Crystal, Symmetry, measured, Theory, Remark, ΔE_f [eV/atom]
PbPt₃Sb₂, #63, -, SOGGA11, -, -0.44
WCrZr, #115, -, PET-OMat-S (machine-learned potential), -, -0.06
Sn₄CuAu₂, #12, -, DFT (PBEsol), -, -0.16
Al₂CuIr, #67, -, N12, -, -0.67
CsGeBiI₆, #163, -, DFT-LDA, doubtful: it includes the strain energy of another functional's geometry, -0.95
high quartz (silicon(IV) oxide), -, "SiO2 (low quartz, P3121): formation enthalpy = -910.86 kJ/mol, or -3.1468 eV/atom (298.15 K, fluorine combustion calorimetry)", r2SCAN meta-GGA, -, -3.05
Au₃KS₂, #166, -, HSE06 hybrid DFT, doubtful: it includes the strain energy of another functional's geometry, -0.07
Y₂Ba₂O₄IBr, #99, -, HSE06 hybrid DFT, -, -2.96
Sc₃MgO, #221, -, revTPSS, doubtful: it includes the strain energy of another functional's geometry, -1.27
CdSn₂MgTe₄, #10, -, OFR2, doubtful: it includes the strain energy of another functional's geometry, -0.42
ZnNi₈, #139, -, r2SCAN meta-GGA, -, -0.03
KSrSb, P63/mmc, -, MACE-MPA-0 (machine-learned potential), -, -0.78
SnHfSr₂O₆, #12, -, DFT (PBEsol), -, -2.94
MoTiCN, #123, -, DFT (PBEsol), -, -0.78
Ti₃S₂Se₂Te₂, #156, -, HSE06+D3(BJ), doubtful: it includes the strain energy of another functional's geometry, -1.21
Sn₂Ag₃Sb, #123, -, rSCAN, doubtful: it includes the strain energy of another functional's geometry, 0.18
Pt₃SnTe₈, #164, -, r2SCAN+D3(BJ), -, -0.37
potassium hexaboride, #221, -, HSE06 hybrid DFT, -, 0.01
Sn₃Se₄, #12, -, PET-OMAD-S (machine-learned potential), -, -0.38
SnGeIn₄Se₈, #160, -, r2SCAN meta-GGA, -, -0.50
Ni₁₂Ta₂Si₇, #147, -, MACE-MPA-0 (machine-learned potential), -, -0.53
Al₅Sb₃Te₃, #25, -, PET-OMat-S+D3(BJ) (machine-learned potential), -, -0.19
BaCs₂ClI₃, #71, -, DFT (PBEsol), -, -1.90
Al₇Pd₂Y₃, #166, -, mBEEF, doubtful: it includes the strain energy of another functional's geometry, -0.80